DFT results

With transition-state theory on HSE06-D3(BJ)//r2SCAN+rVV10 with a CCSD(T) cluster correction, we obtain for the etch step (*Ge)3GeH + H2O(g) + H2O(g) → (*Ge)3Ge(OH) + H2(g) + H2O(g) (H2O replacing H, with a second H2O as the proton's relay) on (111) surface of germanium with every outermost atom terminated by a single hydrogen atom (1.25 nm² surface cell) (remark: r2SCAN+rVV10 missed its lab check on barriers) a log10 k (k in s⁻¹, reaction from the adsorbed state, 25 °C) of -22.3, a log10 k (k in s⁻¹, reaction from the adsorbed state, 250 °C) of -8.5 and a log10 k (k in s⁻¹, reaction from the adsorbed state, 600 °C) of -1.3.

Calculations on interstitial H near the interface of amorphous HfO2 on amorphous SiO2 (4.0 Å into the amorphous SiO2 from interface 2, bonded to 1 O at charge +1, bonded to 1 Si at charge -1) with TASK (remark: one site in one model; shallow levels aren't counted; includes a wider rearrangement of the stack; its depth differs with its charge) yield an equilibrium charge state for EF = E_VBM of a-HfO2 of 1 e and a defect charge state with the Fermi level at the conduction band edge of amorphous HfO2 of -1 e.

With HISS, we obtain for absorbed moisture (a single H2O, molecular or as two -OH groups) in amorphous indium-gallium-zinc oxide with a metal atom ratio of 1:2:1 (at a site beside a void where it rests at charge 0 as two hydroxyls, with O bonded to In at 2.12 Å, In at 2.13 Å, and O bonded to Ga at 1.92 Å, Ga at 1.99 Å, Fermi level at the conduction band minimum, against water vapour) (remark: a learned potential made the glass; not checked against measurements, and a related check on crystals missed; without dispersion; one site in one model; includes a lasting rearrangement of the glass) a defect formation energy E^f[X^q] for q = 0 of -1.38 eV.

With r2SCAN on r2SCAN+rVV10 geometries, we obtain for hydroxylated m-HfO2(-111) with 2.3 terminal OH, 2.3 bridging OH and 2.3 H2O per nm² a local electronic dielectric constant εel (middle of a thin slab, out of plane) of 4.5.

Calculations on the reaction HfCl4 → HfCl3* + Cl* (dissociative adsorption) on bare InAs film surface, (110) orientation (1.57 nm² surface cell) with ωB97M-V//r2SCAN+rVV10 (remark: r2SCAN+rVV10 missed its lab check on barriers) yield a transition-state energy relative to the adsorbed state of 0.54 eV, a transition-state energy relative to the separated reactants of -0.82 eV, a reverse barrier of 0.11 eV and a maximum uphill energy along the reaction pathway, from any state to any later one of 0.54 eV.

Calculations on a Zn atom (bonded to 4 O; 2.57 Å from the defect) at interstitial H (charge +1; as a hydroxyl; nearest metals Zn at 2.4 Å, Zn at 2.6 Å, Zn at 2.6 Å, In at 2.7 Å and Zn at 2.8 Å) in indium zinc oxide (amorphous, 1 In per 2 Zn) with r2SCAN meta-GGA (remark: such values missed their lab check; a learned potential made the glass) yield a ⁶⁷Zn quadrupole coupling constant (C_Q) of -15.5 MHz and an asymmetry parameter η of the electric field gradient tensor of 0.69.

With r2SCAN+rVV10, we obtain for Ca and Hf co-doped wurtzite AlN (8.33% and 8.33% of cation sites, respectively) ((0001) film, εxx = εyy = -2%, single SQS cell (Al40Ca4Hf4N48), single ferroelectric domain) (remark: this method missed its lab check) a piezoelectric strain coefficient d33,f of a clamped thin film, normal to the film plane of 3.74 pm/V.

Calculations on an O atom (bonded to 1 In, 2 Ga and 1 Zn; to 1 In and 2 Ga without the defect; 3.09 Å from the defect) at interstitial H (charge -1; as a hydroxyl; nearest metals Ga at 2.4 Å, In at 2.8 Å, In at 2.8 Å, Ga at 2.9 Å and Zn at 2.9 Å) in low-density amorphous InGaZnO4 (5.53 g/cm³) with r2SCAN meta-GGA (remark: such values missed their lab check; a learned potential made the glass; it may ionize in a larger cell; metals trap two of the electrons, and in HSE06 such forms are almost never as stable as charge +1; includes a lasting rearrangement of the glass) yield a ¹⁷O C_Q of -3.29 MHz and an asymmetry parameter η of the electric field gradient tensor of 0.62.